First-principles data

Within PBEsol+DMFT, MnBi₂ZnO₆ (R3) is found to have a maximum long-time d-shell magnetic moment in the paramagnetic phase of 2.933 μB and a largest unscreened (instantaneous) d-shell local moment of 3.129 μB.
Within PBEsol+DMFT, Ni_Te in TeO₂ (P2₁2₁2₁) (dopant: Ni, 12.5%) is found to have a maximum long-time d-shell magnetic moment in the paramagnetic phase of 1.879 μB and a largest unscreened (instantaneous) d-shell local moment of 1.916 μB.
Al₃MnSc₃Si₂ (P6̄2m) was studied in PBEsol+DMFT (remark: not the ground state), where its maximum long-time d-shell magnetic moment in the paramagnetic phase equals 1.987 μB, its largest unscreened (instantaneous) d-shell local moment equals 2.606 μB and its mass enhancement m*/m equals 3.258.
Within PBEsol+DMFT, Pt_Rh in Al₃PdRh₂Zr₃ (P31m) (1 out of 6) is found to have a maximum long-time d-shell magnetic moment in the paramagnetic phase of 0.035 μB and a largest unscreened (instantaneous) d-shell local moment of 1.225 μB.
Within PBEsol+DMFT, the (101̄0) MoHf₅N₆ surface (P6̄2m) (film 4.6 angstroms in thickness) is found to have a maximum long-time d-shell magnetic moment in the paramagnetic phase of 0.224 μB, a largest unscreened (instantaneous) d-shell local moment of 1.717 μB and a mass enhancement m*/m of 1.051.
A neutral Nb interstitial in NbSeBr3 (P2/c) (40-atom cell) was studied in PBEsol+DMFT, where its maximum long-time d-shell magnetic moment in the paramagnetic phase equals 1.099 μB and its largest unscreened (instantaneous) d-shell local moment equals 1.850 μB.
Ga_Au in AuPdO₂ (P6₃/mmc) (1 out of 8) was studied in PBEsol+DMFT, where its maximum long-time d-shell magnetic moment in the paramagnetic phase equals 1.091 μB and its largest unscreened (instantaneous) d-shell local moment equals 1.450 μB.
Cu substituting for Fe in FeAl (Pm-3m) (1 in 16) was studied in PBEsol+DMFT, where its maximum long-time d-shell magnetic moment in the paramagnetic phase equals 1.561 μB and its largest unscreened (instantaneous) d-shell local moment equals 2.133 μB.
NiPt₂W (I4/mmm) was studied in PBEsol+DMFT, where its maximum long-time d-shell magnetic moment in the paramagnetic phase equals 0.052 μB, its largest unscreened (instantaneous) d-shell local moment equals 1.025 μB and its mass enhancement m*/m equals 1.099.
O_N in AuNi₂CoN (P2/m) (1 out of 6) was studied in PBEsol+DMFT, where its maximum long-time d-shell magnetic moment in the paramagnetic phase equals 1.233 μB and its largest unscreened (instantaneous) d-shell local moment equals 1.676 μB.
Ir₆FeCr (Pmma) was studied in PBEsol+DMFT (remark: not the ground state), where its maximum long-time d-shell magnetic moment in the paramagnetic phase equals 1.587 μB, its largest unscreened (instantaneous) d-shell local moment equals 2.317 μB and its mass enhancement m*/m equals 1.828.
Ni_Al in AlAs (1 out of 16) was studied in PBEsol+DMFT, where its maximum long-time d-shell magnetic moment in the paramagnetic phase equals 0.429 μB and its largest unscreened (instantaneous) d-shell local moment equals 1.040 μB.
Within PBEsol+DMFT, NiPtPd4Tl2 (Cmmm) is found to have a maximum long-time d-shell magnetic moment in the paramagnetic phase of 0.937 μB and a largest unscreened (instantaneous) d-shell local moment of 1.059 μB.
IrV (C2/m) was studied in PBEsol+DMFT, where its maximum long-time d-shell magnetic moment in the paramagnetic phase equals 0.316 μB, its largest unscreened (instantaneous) d-shell local moment equals 1.868 μB and its mass enhancement m*/m equals 1.280.
V_O (q = 0) (next to 2 Ti) in Ti₂ZrBa₃O₉ (Amm2) (30-atom simulation cell) was studied in PBEsol+DMFT, where its maximum long-time d-shell magnetic moment in the paramagnetic phase equals 0.264 μB and its largest unscreened (instantaneous) d-shell local moment equals 1.295 μB.
Y2FeAl5Ga (I4mm) was studied in PBEsol+DMFT, where its maximum long-time d-shell magnetic moment in the paramagnetic phase equals 0.819 μB, its largest unscreened (instantaneous) d-shell local moment equals 1.777 μB and its mass enhancement m*/m equals 1.571.
Within PBEsol+DMFT, CuMg₃O₄ (Pm3̄m) is found to have a maximum long-time d-shell magnetic moment in the paramagnetic phase of 0.912 μB and a largest unscreened (instantaneous) d-shell local moment of 0.957 μB.
A (110)-cut slab of Pt₃Ru (parent-cubic {100} orientation, with a thickness of about 10 Å) was studied in PBEsol+DMFT, where its maximum long-time d-shell magnetic moment in the paramagnetic phase equals 0.469 μB, its largest unscreened (instantaneous) d-shell local moment equals 1.710 μB and its mass enhancement m*/m equals 1.153.
The (101) surface of CaLa2Cu2O6 (I4/mmm) (3.7 Å film) was studied in PBEsol+DMFT, where its maximum long-time d-shell magnetic moment in the paramagnetic phase equals 0.818 μB and its largest unscreened (instantaneous) d-shell local moment equals 0.932 μB.
Bi_S (site 4 of 4) in VWTa₂S₈ (P6̄m2) (1 out of 24) was studied in PBEsol+DMFT, where its maximum long-time d-shell magnetic moment in the paramagnetic phase equals 0.566 μB and its largest unscreened (instantaneous) d-shell local moment equals 1.839 μB.
Within PBEsol+DMFT, a neutral Al vacancy in Heusler NbCo2Al (Fm-3m) (32-atom cell) is found to have a maximum long-time d-shell magnetic moment in the paramagnetic phase of 0.572 μB and a largest unscreened (instantaneous) d-shell local moment of 1.715 μB.
Within PBEsol+DMFT, RuBaAs (P4/nmm) is found to have a maximum long-time d-shell magnetic moment in the paramagnetic phase of 0.075 μB, a largest unscreened (instantaneous) d-shell local moment of 1.452 μB and a mass enhancement m*/m of 1.062.
NbO₂ (P2₁/c) was studied in PBEsol+DMFT, where its maximum long-time d-shell magnetic moment in the paramagnetic phase equals 0.000 μB and its largest unscreened (instantaneous) d-shell local moment equals 1.403 μB.
Within PBEsol+DMFT, CaRhGeSi2 (I4mm) is found to have a maximum long-time d-shell magnetic moment in the paramagnetic phase of 0.056 μB and a largest unscreened (instantaneous) d-shell local moment of 1.105 μB.